DFT results

When N2H4* + F* → NH2NH* + HF* over Ir(111) at an F precoverage of 11.6 per nm² (slab cell with a surface area of 1.03 nm²) is calculated with optB88-vdW//rev-vdW-DF2 (remark: the same calculation in rev-vdW-DF2 missed its lab check on clean surfaces' barriers), the difference in gas-referenced transition-state energy between the covered and clean surfaces (covered − clean) is -1.75 eV.

We ran optB88-vdW//rev-vdW-DF2 on the reaction Mo((CH3)3CN)2(N(CH3)2)2* + O* → Mo(CH3C(CH2)(CH3)N)((CH3)3CN)(N(CH3)2)2* + OH* on Mo(110) precovered with 4.6 O per nm² (slab cell with a surface area of 1.75 nm²) (remark: the same calculation in rev-vdW-DF2 missed its lab check on clean surfaces' barriers; the clean surface's cell may differ in width) and found that its difference in gas-referenced transition-state energy between the covered and clean surfaces (covered − clean) is 1.10 eV.